Computed values

| formula | space group | system | method | result |
|---|---|---|---|---|
| tetragonal erbium manganese silicide (ErMn2Si2) | I4/mmm | (103) face, Mn-terminated, with Si beneath | r2SCAN | outward displacement of the outermost Mn atoms relative to the slab centre -0.07 angstrom |
| melilite-type Ba2FeGe2O7(100) slab | - | Ba-terminated, with O and GeO beneath | r2SCAN+U | outward displacement of the outermost Ba atoms relative to the slab centre -0.10 angstrom |
| orthorhombic LiSiB6(001) slab | Cmce | LiB2-terminated, with B beneath | r2SCAN | outward displacement of the outermost Li atoms relative to the slab centre 0.31 angstrom; outward displacement of the outermost B atoms relative to the slab centre -0.13 angstrom |
| Sc4GeSe3 | I4/mmm | (100) surface, ending in Sc4GeSe3 over Sc4GeSe3 | r2SCAN | outward displacement of the outermost Ge atoms relative to the slab centre 0.16 angstrom; outward displacement of the outermost Se atoms relative to the slab centre 0.13 angstrom |
| orthorhombic barium copper telluride (BaCu2Te2) | Pnma | (001) face, Ba-terminated, with Te beneath | r2SCAN+rVV10 | outward displacement of the outermost Ba atoms relative to the slab centre -0.23 angstrom |
| Cr2TiTe6 | C2/m | (40-1) surface, ending in Te over Te, Cr, Te and Ti | r2SCAN+rVV10 | outward displacement of the outermost Te atoms relative to the slab centre -0.56 angstrom |
| tetragonal MgPd4Cu3 intermetallic | P4/mmm | (101) face, terminated by half a plane of MgCu, with 2 Pd beneath | r2SCAN | outward displacement of the outermost Cu atoms relative to the slab centre -0.36 angstrom; outward displacement of the outermost Mg atoms relative to the slab centre -0.14 angstrom |
| monoclinic potassium gadolinium tungsten oxide (KGdW2O8) | C2/c | (11-1) face, O-terminated, with K beneath | r2SCAN | outward displacement of the outermost O atoms relative to the slab centre 0.03 angstrom |